{"compound": "AlGeP", "space_group": "P3m1", "system": "(11-20) surface, 7.8 Å film", "method": "HSE06", "electron affinity χ [eV]": 4.4}
{"compound": "W₂As₃", "space_group": "C2/m", "system": "Ir substitutional on W (8-fold site), on 1 of 12 sublattice sites", "method": "r²SCAN", "energy of substitution [eV]": 0.1}
{"compound": "YAB (YAl3B4O12)", "space_group": "R32", "system": "Ge substituting for B (site 1 of 2), 1 in 8", "method": "GGA-PBEsol", "remark": "doubtful: differences from other cells or methods may come from unequal k-meshes, smearings or other settings", "largest local spin magnetic moment μ_spin [Bohr magnetons]": 0.134}
{"compound": "InAu₂Bi", "space_group": "Pmmn", "system": "neutral In vacancy defect, 32-atom cell, μ_i = μ_i(pure element)", "method": "GGA-PBEsol", "formation energy E_f [eV]": 1.7}
{"compound": "geikielite (MgTiO3)", "space_group": "R-3", "system": "Fe substituting for Mg, 1 in 8", "method": "GGA-PBEsol", "net spin magnetic moment per cell [Bohr magnetons]": 4, "largest local spin magnetic moment μ_spin [Bohr magnetons]": 3.376}
{"compound": "ZrNbSe₄", "space_group": "P2/m", "method": "rVV10", "theoretical bandgap energy [eV]": 0.0}
{"compound": "KTlPb₂Br₆", "space_group": "R3", "system": "Te substitutional on Br (site 1 of 2), on 1 of 18 sublattice sites", "method": "HSE06", "a-axis length [angstrom]": 8.094, "c lattice constant [angstrom]": 20.78, "average nearest-neighbor distance at the 4-coordinate dopant site [angstrom]": 3.287, "relative change in mean atomic volume [%]": 0.411}
{"compound": "Ti₃TaMn₂(110) surface", "space_group": "P4/mmm", "system": "8.4 Å slab", "method": "r²SCAN", "nearest-neighbor distance averaged over all atoms [angstrom]": 2.525, "distance between the top and bottom atomic planes of the slab [angstrom]": 6.247, "minimum interatomic distance [angstrom]": 2.446}
{"compound": "LaGa2", "space_group": "Fd-3m", "method": "HSE06", "DOS within ~0.4 eV of E_F [states/eV per atom]": 0.403}
{"compound": "monoclinic fergusonite lutetium niobate", "system": "Pb substitutional on Lu, on 1 of 4 sublattice sites", "method": "PET-OMat-S (machine-learned potential)", "energy of substitution [eV]": 7.9}
{"compound": "epsilon-dititanium nitride", "space_group": "P4₂/mnm", "method": "BLYP", "DOS within ~0.2 eV of E_F [states/eV per atom]": 0.497}
{"compound": "Tl₂PdCuF₆", "space_group": "I4/mmm", "system": "neutral F vacancy defect, supercell size: 30 atoms", "method": "WC", "DOS within ~0.4 eV of E_F [states/eV per atom]": 0.281}